Relaxed structures from a DFT study of a free-standing 0.36 nm thick (110) film of Al2Sc (Fd-3m); 3 atomic layers, both faces Al-terminated

They can include metastable forms, forms that only their symmetry keeps from distorting, and reference structures, such as a clean host or a free molecule. Many lattices were held, and may come from another functional.

A film (6 Al and 2 Sc atoms), relaxed in PBEsol:
8
Lattice="5.3436 0 0 0 7.557 0 0 0 17.7" pbc="T T F"
Al 2.672 0.576 7.578
Al 0 5.092 7.578
Sc 0 0.131 8.85
Al 1.336 2.834 8.85
Al 4.008 2.834 8.85
Sc 2.672 5.537 8.85
Al 2.672 0.576 10.122
Al 0 5.092 10.122

A film (6 Al and 2 Sc atoms), relaxed in r2SCAN:
8
Lattice="5.3436 0 0 0 7.557 0 0 0 17.7" pbc="T T F"
Al 2.672 0.625 7.575
Al 0 5.043 7.575
Sc 0 0.118 8.85
Al 1.336 2.834 8.85
Al 4.008 2.834 8.85
Sc 2.672 5.55 8.85
Al 2.672 0.625 10.125
Al 0 5.043 10.125

A film (6 Al and 2 Sc atoms, net moment 0.9 μB), relaxed in r2SCAN:
8
Lattice="5.3436 0 0 0 7.557 0 0 0 17.7" pbc="T T F"
Al 2.672 0.701 7.556
Al 0 4.965 7.562
Sc 0 0.093 8.85
Al 1.338 2.834 8.85
Al 4.006 2.834 8.85
Sc 2.672 5.577 8.85
Al 2.672 0.701 10.144
Al 0 4.965 10.138
